1. bare (010) face of beta-Ga2O3, Mo atom (bonded to 2 O and 2 Cl, and to 2 O of the surface) of intact adsorbed MoO2Cl2, coverage 0.73 per nm²: r²SCAN+rVV10 (remark: the surface is metastable, as it has a lower form; at best metastable, as a reacted form is lower) min. Mo-O bond distance 1.67 Å, longest Mo–O bond 1.76 Å, min. Mo-Cl bond distance 2.56 Å, longest Mo–Cl bond 2.61 Å, d_min(Mo_ads–O_surf) 1.88 Å, Mo-O bond length to surface (max) 2.17 Å